Q: What does r2SCAN meta-GGA give for orthorhombic Er2Ni2Al (Immm, orthorhombic) (remark: metallic, and in good metals electrons carry most of the heat)?
A: The K/G is 2.48, the longitudinal wave velocity is 4.21 km/s, the transverse sound velocity is 2.16 km/s, the average elastic wave velocity v_m is 2.42 km/s, the θ_D is 275 K and the minimum lattice thermal conductivity is 0.69 W/(m K).

Task: estimate the r2SCAN meta-GGA result for hexagonal La3MnAl3Sn2 (P-62m, hexagonal) (remark: metallic, and in good metals electrons carry most of the heat).
Answer: K/G 1.55, longitudinal wave velocity 4.53 km/s, transverse sound velocity 2.66 km/s, average elastic wave velocity v_m 2.95 km/s, θ_D 300 K and minimum lattice thermal conductivity 0.64 W/(m K)

Q: What does r2SCAN meta-GGA give for rhombohedral ScCoRh2Ga4 (R-3m, rhombohedral) (remark: metallic, and in good metals electrons carry most of the heat)?
A: The K/G is 2.54, the longitudinal wave velocity is 4.81 km/s, the transverse sound velocity is 2.45 km/s, the average elastic wave velocity v_m is 2.74 km/s, the θ_D is 332 K and the minimum lattice thermal conductivity is 0.89 W/(m K).

Task: estimate the r2SCAN meta-GGA result for α-lithium uranyl phosphate.
Answer: K/G 1.98, longitudinal wave velocity 3.95 km/s, transverse sound velocity 2.17 km/s, average elastic wave velocity v_m 2.42 km/s, θ_D 305 K and minimum lattice thermal conductivity 0.83 W/(m K)

Task: estimate the r2SCAN meta-GGA result for tetragonal SrMgAu2Al (I-4m2, tetragonal) (remark: metallic, and in good metals electrons carry most of the heat).
Answer: K/G 3.24, longitudinal wave velocity 3.47 km/s, transverse sound velocity 1.62 km/s, average elastic wave velocity v_m 1.83 km/s, θ_D 193 K and minimum lattice thermal conductivity 0.47 W/(m K)

Q: What does r2SCAN meta-GGA give for LaCo (P63/mmc) (remark: metallic, and in good metals electrons carry most of the heat)?
A: The K/G is 2.51, the longitudinal wave velocity is 3.56 km/s, the transverse sound velocity is 1.82 km/s, the average elastic wave velocity v_m is 2.03 km/s, the θ_D is 212 K and the minimum lattice thermal conductivity is 0.49 W/(m K).

Q: What does r2SCAN meta-GGA give for orthorhombic La4Ni3Ge8 (Pmm2, orthorhombic) (remark: metallic, and in good metals electrons carry most of the heat)?
A: The K/G is 1.70, the longitudinal wave velocity is 4.74 km/s, the transverse sound velocity is 2.72 km/s, the average elastic wave velocity v_m is 3.02 km/s, the θ_D is 329 K and the minimum lattice thermal conductivity is 0.76 W/(m K).

Task: estimate the r2SCAN meta-GGA result for monoclinic Ca2Pd2Al (C2/c, monoclinic) (remark: metallic, and in good metals electrons carry most of the heat).
Answer: K/G 2.18, longitudinal wave velocity 4.69 km/s, transverse sound velocity 2.50 km/s, average elastic wave velocity v_m 2.79 km/s, θ_D 298 K and minimum lattice thermal conductivity 0.69 W/(m K)

Q: What does r2SCAN meta-GGA give for monoclinic MgZn2TeO6 (C2/c, monoclinic)?
A: The K/G is 2.76, the longitudinal wave velocity is 5.38 km/s, the transverse sound velocity is 2.66 km/s, the average elastic wave velocity v_m is 2.99 km/s, the θ_D is 383 K and the minimum lattice thermal conductivity is 1.1 W/(m K).

Q: What does r2SCAN meta-GGA give for monoclinic Mg2MnSc2S6 (C2/m, monoclinic)?
A: The K/G is 1.53, the longitudinal wave velocity is 6.46 km/s, the transverse sound velocity is 3.82 km/s, the average elastic wave velocity v_m is 4.23 km/s, the θ_D is 469 K and the minimum lattice thermal conductivity is 1.1 W/(m K).

Task: estimate the r2SCAN+U result for Fe5Sn(PO4)6 (R3).
Answer: K/G 3.17, longitudinal wave velocity 7.56 km/s, transverse sound velocity 3.56 km/s, average elastic wave velocity v_m 4.01 km/s, θ_D 519 K and minimum lattice thermal conductivity 1.5 W/(m K)

Task: estimate the r2SCAN meta-GGA result for Ca2Ni2Ga (Immm) (remark: metallic, and in good metals electrons carry most of the heat).
Answer: K/G 1.89, longitudinal wave velocity 4.69 km/s, transverse sound velocity 2.61 km/s, average elastic wave velocity v_m 2.91 km/s, θ_D 323 K and minimum lattice thermal conductivity 0.77 W/(m K)